Simulation summary

AlN(10-10), with one NH2 on each top Al and one H on each top N, Sn atom (in C6H18N3Sn; bonded to 3 N, and to 2 N of the surface) of the adsorbed product of the step N-H* + Sn(NMe2)4 → N-Sn(NMe2)3* + HNMe2, coverage 1.08 per nm² / r²SCAN+rVV10 (remark: the product may have lower forms) / shortest bond length Sn-N: 2.06 Å / longest bond length Sn-N: 2.11 Å / shortest bond length Sn-N (to the surface): 2.06 Å / longest bond length Sn-N (to the surface): 2.42 Å / height above the adsorbate-free surface's top heavy atom: 1.5 Å